HSE run on monoclinic hafnia, Al substituting for Hf complexed with In substituting for Hf, charge -1, spin 1/2, about C1 symmetry, nucleus: Hf with 7 O at 2.03 to 2.28 Å, 3.68 Å from the atom with the most spin (remark: this charge is never the stable one) finished: atomic spin population (Voronoi partitioning) = 0.001 electrons
DD-PBE0 on HSE06 geometries run on 4H-silicon carbide [P63mc], F substituting for C complexed with P substituting for C, 4H polytype, charge +1, spin 1/2, on the quasi-cubic site of C and the quasi-cubic site of C, about C1 symmetry, nucleus: Si with 2 C at 1.86 to 1.89 Å, 1 P at 2.24 Å and 1 Si at 2.48 Å, 3.19 Å from the atom with the most spin finished: atomic spin population (Voronoi partitioning) = 0.076 electrons